Simulation summary

compound  system  method  remark  result
H/4H-SiC(0001) (one H on every first-layer Si)  reaction Si-H* + Ru(PhEt)(Et-chd) → Si-Ru(Et-chd)(PhEt·H)* (Ru(PhEt)(Et-chd) = (1-ethyl-1,4-cyclohexadiene)(ethylbenzene)ruthenium), 0.98 nm² cell  rev-vdW-DF2//r2SCAN+rVV10  r2SCAN+rVV10 missed its lab check on barriers; a higher saddle may lie on the way; a lower path may exist; crowded by its periodic images; on the hexagonally stacked one of this polytype's two terraces  surface reaction barrier starting from the adsorbed state 2.57 eV
wurtzite CoO(0001) with 5.7 bridging OH per nm² (a model of cobalt's native oxide), carrying the product of O-H* + Mo(NtBu)2(NMe2)2 → O-Mo(NtBu)2(NMe2)* + HNMe2  reaction Mo(NtBu)2(NMe2)* + H2 → MoH(NtBu)2* + HNMe2, 1.40 nm² cell  HSE06-D3(BJ)//r2SCAN+rVV10  not checked against measurements; the reference surface relaxed to a lower form  surface reaction barrier starting from the adsorbed state 1.15 eV; energy of the transition state with respect to the separated reactants 1.07 eV; reaction energy to the adsorbed products, relative to the separated reactants -0.49 eV; reaction energy from the separated reactants to the separated products 0.70 eV; ΔE_des (gaseous product) 1.19 eV
clean ruthenium (0001) surface  reaction [C4H9S]* + SiH(NMe2)3 → NMe2* + [C4H9S]SiH(NMe2)2 (SiH(NMe2)3 = tris(dimethylamino)silane) at a full inhibitor layer of butanethiol (bound by BuSH → C4H9S* + ½ H2; 5.7 per nm²), less one molecule per cell,, 1.57 nm² cell, gas at 10 Pa  transition-state theory on optB88-vdW//r2SCAN+rVV10  not checked against measurements; from a constrained structure, not a true saddle; with estimated vibrations  base-10 logarithm of the unimolecular rate constant from the adsorbed state in s⁻¹ at 250 °C -35.2
bare NiAl(110) slab  reaction Hf(MeCp)2Me(OMe) → Hf(MeCp)2Me* + OMe* (Hf(MeCp)2Me(OMe) = methoxo(methyl)bis(methylcyclopentadienyl)hafnium), 0.92 nm² cell  optB88-vdW//r2SCAN+rVV10  r2SCAN+rVV10 missed its lab check on barriers; a lower path may exist; crowded by its periodic images  surface reaction barrier starting from the adsorbed state 1.33 eV; energy of the transition state with respect to the separated reactants 0.04 eV
W(110), with half a layer of O in threefold hollows (2×1)  reaction Ru(tmm)(CO)3 → Ru(tmm)(CO)2* + CO* (Ru(tmm)(CO)3 = tricarbonyl(trimethylenemethane)ruthenium), 1.13 nm² cell  rev-vdW-DF2//r2SCAN+rVV10  r2SCAN+rVV10 missed its lab check on barriers; a bond of the adsorbed molecule is much longer than in the gas; a lower path may exist; a lower, reacted state exists; the saddle may be that of another motion  surface reaction barrier starting from the adsorbed state 0.20 eV
amorphous MoO3 with 4.1 OH per nm² (a model of molybdenum's native oxide), carrying the product of O-H* + MoO2(acac)2 → O-MoO2(acac)* + Hacac  reaction MoO2(acac)* + H2 → MoHO(OH)(acac)*, 1.46 nm² cell  optB88-vdW//r2SCAN+rVV10  not checked against measurements; a structure isn't fully relaxed; one patch of a glass that a learned potential made; the precursor's own reaction is doubtful  surface reaction barrier starting from the adsorbed state 1.88 eV
aminated (001) surface of monoclinic HfO2 with bridging NH2 and OH densities of 3.8 and 3.8 nm⁻², respectively  reaction N-H* + Hf(NMe2)4 → N-Hf(NMe2)3* + HNMe2 (Hf(NMe2)4 = tetrakis(dimethylamido)hafnium), 1.06 nm² cell  rev-vdW-DF2//r2SCAN+rVV10  r2SCAN+rVV10 missed its lab check on barriers; crowded by its periodic images; the slab has a lower form  surface reaction barrier starting from the adsorbed state 0.55 eV
bare NiSi(010), in the setting Pnma, whose b is the shortest axis  reaction Hf(NMe2)4 → Hf(NMe2)3* + NMe2* (Hf(NMe2)4 = tetrakis(dimethylamido)hafnium) at a full inhibitor layer of aniline (bound by aniline → C6H6N* + H*; 2.7 per nm²), less one molecule per cell,, 1.13 nm² cell, gas at 10 Pa  transition-state theory on rev-vdW-DF2//r2SCAN+rVV10  not checked against measurements; an unconfirmed saddle; the slab has a lower form; with estimated vibrations  base-10 logarithm of the unimolecular rate constant from the adsorbed state in s⁻¹ at 250 °C 0.0
hydroxylated wurtzite ZnO(0001), with 5.6 bridging OH per nm²  reaction MoCl5 → MoCl4* + Cl* at a full inhibitor layer of aniline (bound by aniline + OH* → C6H6N* + H2O; 4.9 per nm²), 1.44 nm² cell  HSE06-D3(BJ)//r2SCAN+rVV10  not checked against measurements; a structure isn't fully relaxed; from a constrained structure, not a true saddle; the polar slab has an unscreened field  energy of the transition state with respect to the separated reactants 6.38 eV; increase in TS energy caused by the inhibitor, relative to the uninhibited surface, each at its best site 11.08 eV
amorphous Al2O3 surface with an OH density of 7.2 nm⁻²  reaction O-[C10H23Si]* + MoO2Cl2 → O-MoOCl2(O[C10H23Si])* at a full inhibitor layer of (dimethylamino)dimethyl(octyl)silane (bound by SiMe2(nOct)(NMe2) + H* → SiC10H23* + C2H7N; 2.7 per nm²), 1.11 nm² cell  rev-vdW-DF2//r2SCAN+rVV10  not checked against measurements; one patch of a glass that a learned potential made; the slab has a lower form  reaction energy to the adsorbed products, relative to the separated reactants -0.61 eV
clean cobalt (0001) surface  MoCl5 adsorbed on a full inhibitor layer of butanal (bound by butanal → C4H7O* + ½ H2; 6.1 per nm²), less one molecule per cell,, 1.47 nm² cell  transition-state theory on optB88-vdW//r2SCAN+rVV10  not checked against measurements; it binds more strongly between the inhibitors; the adsorbed precursor is ionized, so this holds only at about one per cell; the inhibitors move aside, over an unknown barrier; the reference layer relaxed to a lower form; with estimated vibrations  Arrhenius activation energy of molecular desorption at 400 °C 1.23 eV; decadic logarithm of the molecular desorption rate constant in s⁻¹ at 250 °C 5.0; decadic logarithm of the molecular desorption rate constant in s⁻¹ at 400 °C 7.6; decadic logarithm of the molecular desorption rate constant in s⁻¹ at 550 °C 9.3
Si(100)-(2×1), with one H on each dimer atom, carrying the product of Si-H* + Ru(C6H6)(chd) → Si-Ru(C6H6)(chd·H)*  reaction Ru(C6H6)(chd·H)* + H2 → Ru(chd·H)(H2)* + C6H6 (with the co-reactant's H-H bond parted), 1.18 nm² cell  optB88-vdW//r2SCAN+rVV10  not checked against measurements; a higher saddle may lie on the way; a lower path may exist  surface reaction barrier starting from the adsorbed state 0.91 eV; energy of the transition state with respect to the separated reactants 0.81 eV